Simulation summary

1. bare Si(001) slab with the (2×1) reconstruction, band of the As-H stretch of AsH2 bonded to Si (the higher in wavenumber of 2 such; one mode per cell) at the reacting site after the step AsH3(g) → AsH2* + H* (at neighbouring atoms of two dimers in one row (bare Si and bare Ge)), cell area 2.4 nm²: rev-vdW-DF2 (remark: the product may have lower forms) ω_harm 2059 cm^-1
2. a-SiO2 with an OH site density of 4.1 sites/nm², reaction O-H* + HfCl4 → O-HfCl3* + HCl at a full inhibitor layer of benzotriazole (bound by benzotriazole + OH* → C6H4N3* + H2O; 2.1 per nm²), less one molecule per cell,, 1.45 nm² supercell: optB88-vdW//r²SCAN+rVV10 (remark: not checked against measurements; one patch of a glass that a learned potential made; the reference layer relaxed to a lower form; the slab has a lower form) ΔE_TS (vs. separated reactants) -0.19 eV, activation barrier from the adsorbed state 1.19 eV, E_TS(inhibited) − E_TS(uninhibited), each at its best site 0.50 eV, ΔE_rxn (separated reactants → adsorbed products) -0.48 eV, ΔE_r for non-interacting reactants going to non-interacting products -0.51 eV
3. low-density amorphous structure of InGaZnO4 at 4.75 grams per cubic centimetre, Zn atom (bonded to 4 O; 3.93 Å from the defect) at an O vacancy holding two H (charge 0; as two H on metals; the missing O was bonded to 2 In and 1 Ga; nearest metals Ga at 1.9 Å, In at 2.3 Å, In at 2.3 Å, In at 3.5 Å and Zn at 4.0 Å): r²SCAN (remark: such values missed their lab check; a learned potential made the glass) ⁶⁷Zn NQCC (C_Q) 27.9 MHz, quadrupolar asymmetry 0.49
4. reaction RuCp2* → Ru(Cp)* + (Cp)* on Ru(0001) precovered with 1.9 (Cp) per nm², surface cell area 1.59 nm²: harmonic transition-state theory on r²SCAN+rVV10//rev-vdW-DF2 (remark: the same calculation in rev-vdW-DF2 missed its lab check on clean surfaces' barriers; DFT didn't follow the whole path; may be too fast, as any rise to the separated fragments isn't counted) log10 of the forward rate constant in s⁻¹ at 200 °C 0.2, log10 of the forward rate constant in s⁻¹ at 300 °C 2.4, log10 of the forward rate constant in s⁻¹ at 400 °C 3.9, log10(s_r) at 300 °C, with s_r the reactive sticking coefficient without blocking by the layer -7.8
5. a-HfO2 with an OH site density of 6.7 sites/nm², reaction O-H* + Hf(NMe2)4 → O-Hf(NMe2)3* + HNMe2 (Hf(NMe2)4 = tetrakis(dimethylamido)hafnium) at a full inhibitor layer of methanethiol (bound by MeSH + OH* → CH3S* + H2O; 3.3 per nm²), 1.19 nm² supercell: rev-vdW-DF2//r²SCAN+rVV10 (remark: not checked against measurements; one patch of a glass that a learned potential made) ΔE_rxn (separated reactants → adsorbed products) -1.36 eV, ΔE_r for non-interacting reactants going to non-interacting products -0.89 eV
6. beta-Si3N4, O-vacancy pair (O_N–V_N), charge -1, spin 1/2, on the N site with 3 Si at a mean 1.73 Å and the N site with 3 Si at a mean 1.74 Å, about Cs symmetry, nucleus: N with 3 Si at 1.68 to 1.73 Å, 3.23 Å from the atom with the most spin, mean of 2 alike: r²SCAN on HSE06 geometries e²Qq/h (¹⁴N) -1.74 MHz, N↑ − N↓ in the atom's Voronoi cell 0.004 electrons
7. amorphous Ga-Zn-O with Ga:Zn = 1:1, O atom (bonded to 2 Ga and 1 Zn; 3.46 Å from the defect) at interstitial H (charge -1; as H on metal; nearest metals Zn at 1.7 Å, Zn at 1.9 Å, Zn at 2.3 Å, Zn at 2.8 Å and Zn at 3.0 Å): HSE06 on r²SCAN geometries (remark: such values missed their lab check; a learned potential made the glass; usually not the lowest form at this charge; includes a lasting rearrangement of the glass) ¹⁷O NMR quadrupolar coupling parameter C_Q -5.27 MHz